Simulation summary

| compound | case | method | remark | result |
|---|---|---|---|---|
| polar orthorhombic (Pca21) HfO2 with Nd on 6.25% of the cation sites and compensating vacancies on 1.56% of the O sites | (111) film at +2% biaxial strain, one quasi-random Hf30Nd2O63 cell, single domain, axis 1 the long one and 3 along the polarization as counted from fluorite | LDA | not checked against measurements | stiffness matrix element C11 333 GPa; stiffness matrix element C22 371 GPa; stiffness matrix element C33 367 GPa; stiffness matrix element C23 117 GPa; stiffness matrix element C13 99 GPa; stiffness matrix element C12 124 GPa |
| wurtzite-structure AlN alloyed with Sc at 50% cation-site occupancy, Sc atoms filling entire columns along c | variable-cell relaxation to zero stress, Al24Sc24N48 supercell, single-domain state | HSE06 | - | stiffness matrix element C11 292 GPa; stiffness matrix element C12 160 GPa; stiffness matrix element C13 140 GPa; stiffness matrix element C33 134 GPa; stiffness matrix element C44 113 GPa |
| wurtzite GaN:Zn (6.25% of cation sites) with compensating N vacancies (2.08% of N sites) | zero stress, one Ga45Zn3N47 special quasirandom structure (SQS), single-domain | r²SCAN+rVV10 | not checked against measurements | stiffness matrix element C11 335 GPa; stiffness matrix element C12 131 GPa; stiffness matrix element C13 95 GPa; stiffness matrix element C33 373 GPa; stiffness matrix element C44 87 GPa |
| polar orthorhombic (Pca21) Hf0.5Zr0.5O2 with Ge on 3.12% of the cation sites and Ti on 3.12% of the cation sites | 0 GPa, Hf15Zr15GeTiO64 quasirandom supercell, single configuration, single domain, 1-axis on the long axis, 3-axis on the polarization vector as defined from cubic fluorite | r2SCAN | not checked against measurements | stiffness matrix element C11 287 GPa; stiffness matrix element C22 380 GPa; stiffness matrix element C33 384 GPa; stiffness matrix element C23 122 GPa; stiffness matrix element C13 78 GPa; stiffness matrix element C12 105 GPa |